r2SCAN+rVV10 with HSE06 band edges predicts that the hexagonal zinc oxide (0001)A/cubic boron arsenide (111)B interface has a band offset VBM(ZnO) − VBM(BAs) of -2.20 eV and a band offset CBM(ZnO) − CBM(BAs) of -1.44 eV.
r2SCAN+rVV10 with HSE06 band edges predicts that the cubic sodium fluoride (100)/orthorhombic rubidium trisulfide (110) interface has a band offset VBM(NaF) − VBM(Rb$_{2}$S$_{3}$) of -4.36 eV and a band offset CBM(NaF) − CBM(Rb$_{2}$S$_{3}$) of 2.08 eV.
r2SCAN+rVV10 with HSE06 band edges predicts that Pnma Ca3AsN(110) on Cmc21 Ag2GeS3(010) has a band offset VBM(Ca$_{3}$AsN) − VBM(Ag$_{2}$GeS$_{3}$) of 1.62 eV and a band offset CBM(Ca$_{3}$AsN) − CBM(Ag$_{2}$GeS$_{3}$) of 1.63 eV.
r2SCAN+rVV10 with HSE06 band edges predicts that the cubic barium fluoride (110)/cubic rubidium hydride (110) interface, fit 3 has a band offset VBM(BaF$_{2}$) − VBM(RbH) of -4.51 eV and a band offset CBM(BaF$_{2}$) − CBM(RbH) of 0.423 eV.
r2SCAN+rVV10 with HSE06 band edges gives Fm-3m CaF2(111) on P-3m1 MgAl2C2(0001) a band offset VBM(CaF$_{2}$) − VBM(MgAl$_{2}$C$_{2}$) of -6.60 eV and a band offset CBM(CaF$_{2}$) − CBM(MgAl$_{2}$C$_{2}$) of 0.367 eV.
r2SCAN+rVV10 with HSE06 band edges predicts that Fm-3m Li3Sb(110) on Pnma PbBr2(101), fit 2 has a band offset VBM(Li$_{3}$Sb) − VBM(PbBr$_{2}$) of 3.31 eV and a band offset CBM(Li$_{3}$Sb) − CBM(PbBr$_{2}$) of 0.830 eV.
r2SCAN+rVV10 with HSE06 band edges predicts that the rhombohedral cadmium chloride (0001)/chalcopyrite silver gallium telluride (101) interface has a band offset VBM(CdCl$_{2}$) − VBM(AgGaTe$_{2}$) of -3.74 eV and a band offset CBM(CdCl$_{2}$) − CBM(AgGaTe$_{2}$) of 0.0585 eV.
r2SCAN+rVV10 with HSE06 band edges gives Fm-3m NaF(100) on Ia-3 Lu2O3(100) a band offset VBM(NaF) − VBM(Lu$_{2}$O$_{3}$) of -3.40 eV and a band offset CBM(NaF) − CBM(Lu$_{2}$O$_{3}$) of -0.283 eV.